{"compound": "SnGe", "space_group": "I-4m2", "system": "-1% uniaxial strain along [110]", "method": "PBEsol", "mean atomic volume [Å³ per atom]": 22.4}
{"compound": "SnSi4C3Ge2", "space_group": "R3m", "system": "at 2 GPa", "method": "LDA", "mean atomic volume [Å³ per atom]": 14.8}
{"compound": "NbSn₃Te₈", "space_group": "P-6m2", "method": "PBE+D3(BJ)", "mean atomic volume [Å³ per atom]": 28.9}
{"compound": "ordered Mg₀.₅Zn₀.₅O", "space_group": "P4/mmm", "method": "revPBE+D3(BJ)", "mean atomic volume [Å³ per atom]": 9.7}
{"compound": "ordered Ta₁.₅Nb₀.₅C", "space_group": "P2/m", "method": "r2SCAN", "mean atomic volume [Å³ per atom]": 13.9}
{"compound": "ordered NiPtGe₀.₅Si₁.₅", "space_group": "Pm", "system": "under 7.5 GPa", "method": "PET-MAD-S 1.6 (machine-learned potential)", "mean atomic volume [Å³ per atom]": 13.3}
{"compound": "Au₂AlSn", "space_group": "P-6m2", "system": "uniaxial strain ε = -1.5% along [0001]", "method": "PBEsol", "mean atomic volume [Å³ per atom]": 20.2}
{"compound": "ordered Sn₀.₅Ge₀.₅Se₂", "space_group": "P-3m1", "method": "rev-vdW-DF2", "mean atomic volume [Å³ per atom]": 24.4}
{"compound": "ordered Sc₀.₅Al₀.₅YN₂", "space_group": "Cmmm", "method": "PBEsol", "mean atomic volume [Å³ per atom]": 12.4}
{"compound": "Na₂LiNiO₃", "space_group": "P4₂/mnm", "method": "PBE+U", "mean atomic volume [Å³ per atom]": 12.6}
{"compound": "RbFeBr4", "space_group": "P4/mmm", "method": "PBEsol", "mean atomic volume [Å³ per atom]": 34.0}
{"compound": "BiNbSe₄", "space_group": "P-4m2", "method": "PBEsol", "mean atomic volume [Å³ per atom]": 24.7}